Calculated properties

compound; theory; remark; formation energy taking CH4(g), H2O(g) and H2(g) as reference states [eV]
CCCHO* on Ir(100); optB88-vdW//rev-vdW-DF2; the same calculation in rev-vdW-DF2 missed its lab check; 3.74
Rh(100) with adsorbed cyclo-C(CH3)(O)CHCHCHCH; rev-vdW-DF2; this method missed its lab check; 4.55